Ir₈Ni₃ in C2/m, monoclinic, (001) facet, 9.3 Å thick film by optB88-vdW (remark: doubtful: it includes the strain energy of another functional's geometry) => specific surface energy 3.65 J m-2